Calculated properties

FePt2Zn in #123, (110) surface, t_film = 7.8 Å | HSE06 (remark: doubtful: it includes the strain energy of another functional's geometry) | γ_surf: 1.86 J/m2
In4Bi in #12, (010) surface, t_film = 9.4 Å | HSE06 | computed E_gap: 0.00 eV
ZrCuGa in #44, neutral vacancy on the copper sublattice (VCu), 24-site supercell, all Δμ = 0 relative to the elemental phases | HSE06 (remark: doubtful: it includes the strain energy of another functional's geometry) | formation energy: 1.57 eV
CoNiCuAl3 in #99, (110) surface, t_film = 8.1 Å | LDA (remark: doubtful) | work function φ: 4.95 eV